Calculated properties

formula	space group	system	method	remark	result	measured
(100)-oriented Sc5GeTe4 surface	I4/m	9.1 Å film	DFT-PBEsol	-	near-Fermi-level density of states (DOS, window half-width ≈ 0.2 eV) 0.631 states/eV per atom	-
(010)-oriented Sc4NS surface	C2/m	5.0 Å film	DFT-HSE06	-	electron work function 3.02 eV	-
Fe7PtNi6	P4/mmm	-	WC	-	near-Fermi-level density of states (DOS, window half-width ≈ 0.4 eV) 0.822 states/eV per atom; DOS spin polarization near E_F -31.56 %; maximum local spin moment 2.622 μ_B	-
barium iridium phosphide BaIr8P4	I4/m	(110) surface plane, 14.6 Å film	DFT-r2SCAN	-	near-Fermi-level density of states (DOS, window half-width ≈ 0.2 eV) 0.401 states/eV per atom	-
rubidium silver nickel fluoride Rb2AgNiF6	Fm-3m	(110) surface plane, 11.9 Å film	DFT-PBEsol	-	near-Fermi-level density of states (DOS, window half-width ≈ 0.2 eV) 0.134 states/eV per atom; DOS spin polarization near E_F 99.69 %; maximum local spin moment 0.940 μ_B	-
intermetallic CaAgZn4	F-43m	Sr_Ca, 1 in 4	r2SCAN+SOC	-	near-Fermi-level density of states (DOS, window half-width ≈ 0.4 eV) 0.373 states/eV per atom	-
(110)-oriented intermetallic Ti4Rh5Al surface	P4/mmm	6.2 Å film	BEEF-vdW	-	electron work function 4.45 eV	-
intermetallic Y3NiIn2Ga3	P-62m	-	HISS	-	calculated energy band gap 0.00 eV	-
VW4Ge2Si8	Fmm2	-	TM	-	near-Fermi-level density of states (DOS, window half-width ≈ 0.4 eV) 0.240 states/eV per atom	-
rubidium silver cobalt chloride Rb2AgCoCl6	P-3m1	-	DFT-PBEsol	without LO-TO splitting	highest-frequency Γ mode without LO–TO splitting 335 cm⁻¹	-
Ta3W4Mo	P4/mmm	(110) surface, 4.5 Å film	DFT-PBEsol	-	surface formation energy 3.25 J/m²	-
barium osmium iron oxide BaOsFeO6	P312	(11-20) surface plane, 7.6 Å film	DFT-r2SCAN	-	maximum local spin moment 3.891 μ_B	-
NbMoS3Se	P1	-	rVV10	-	near-Fermi-level density of states (DOS, window half-width ≈ 0.4 eV) 0.595 states/eV per atom	-
In5GaP5As	P3m1	neutral V_In (site 3 of 5), 48-atom cell, from the pure elements	DFT-r2SCAN	doubtful	defect formation energy 4.27 eV	-
vanadium gold sulfide V2AuS4	Imm2	(100) surface plane, 7.8 Å film	DFT-HSE06	-	electron work function 4.97 eV	-
cadmium metastannate	R3c	-	B1WC	-	calculated energy band gap 2.32 eV	CdSnO3 (perovskite): band gap 3.0 eV